DFT results

LDA on r2SCAN+rVV10 geometries run on Y in place of Hf paired with a vacancy of O at the 180° domain wall on (010) in polar orthorhombic (Pca21) HfO2, with the tetragonal pattern kept and the polar layers in register, charge +1, defect at (0, 0, 0) and (0.25, -0.25, 0.25) of the non-polar parent's cell, 3-fold O site, one defect per 53 Å² of wall, wall moving with oxygen staying in its cation tetrahedron (remark: not checked against measurements) finished: barrier to domain-wall motion in the defect-free reference, same wall area = 0.191 eV
LDA on r2SCAN+rVV10 geometries run on Si in place of Hf at the head-to-tail 90° domain wall on (011) in polar orthorhombic (Pca21) HfO2, a twin that exchanges b and c, by the operation (a,c,b), charge 0, defect at (0, 0, 0) of the non-polar parent's cell, one defect per 74 Å² of wall, wall moving with oxygen staying in its cation tetrahedron (remark: not checked against measurements) finished: barrier to domain-wall motion in the defect-free reference, same wall area = 0.088 eV
LDA on r2SCAN+rVV10 geometries run on polar orthorhombic Pca2₁ ZrO₂ with a proton bound to O at the 180° domain wall on (010), 4-coordinate O site, defect at (0.25, 0.25, 0.25) of the nonpolar prototype cell, charge state +1, one per 54 Å² of a wall that preserves the tetragonal pattern and polar-layer registry and moves with each O staying in its cation tetrahedron (remark: not checked against measurements) finished: barrier to domain-wall motion in the defect-free reference, same wall area = 0.174 eV
HSE06 on r2SCAN+rVV10 geometries run on paired La_Hf and V_O at the 180° DW on (010) in o-HfO₂ (Pca2_1), with the tetragonal pattern reversed and the polar layers in register, which is locally Pbca, charge +1, defect at (0, 0, 0) and (0.25, -0.25, 0.25) of the non-polar parent's cell, 3-fold O site, one defect per 53 Å² of wall, wall moving with oxygen staying in its cation tetrahedron (remark: not checked against measurements) finished: barrier to domain-wall motion in the defect-free reference, same wall area = 1.934 eV
HSE06 on r2SCAN+rVV10 geometries run on Mg in place of Al at the 180° domain wall on (21-30) in wurtzite AlN, an IDB* with a kink every 2½ cells, whose step moves those kinks, at -2% biaxial strain across the polar axis, charge -1, one defect per 81 Å² of wall (remark: not checked against measurements) finished: barrier to domain-wall motion in the defect-free reference, same wall area = 1.235 eV
PBEsol on r2SCAN+rVV10 geometries run on O-site vacancy at the (010)-plane 180° domain wall in Pca2₁ orthorhombic HfO₂, 3-coordinate O site, defect at (0.25, 0.75, 0.25) of the nonpolar prototype cell, charge state +2, one per 106 Å² of a Pbca-type wall that reverses the tetragonal pattern, keeps polar-layer registry and moves with O crossing the cation plane (remark: not checked against measurements) finished: barrier to domain-wall motion in the defect-free reference, same wall area = 1.488 eV
HSE06 on r2SCAN+rVV10 geometries run on paired Al_Hf and V_O at the 180° DW on (010) in o-HfO₂ (Pca2_1), Pbca-type wall reversing the tetragonal pattern but keeping polar-layer registry, q = +1 complex involving a 3-coordinate O site, at (0, 0, 0) and (0.25, -0.25, 0.25) in the paraelectric parent cell, one per 53 Å² of wall, switching path with O going through the cation plane (remark: not checked against measurements) finished: barrier to domain-wall motion in the defect-free reference, same wall area = 0.930 eV
PBEsol on r2SCAN+rVV10 geometries run on W in place of Hf at the 180° domain wall on (100) in polar orthorhombic (Pca21) Hf0.5Zr0.5O2, with the tetragonal pattern reversed and the polar layers in register, cations ordered in planes that alternate along c, charge +2, defect at (0, 0, 0) of the non-polar parent's cell, one defect per 51 Å² of wall, wall moving with oxygen crossing the cation plane (remark: not checked against measurements) finished: barrier to domain-wall motion in the defect-free reference, same wall area = 0.116 eV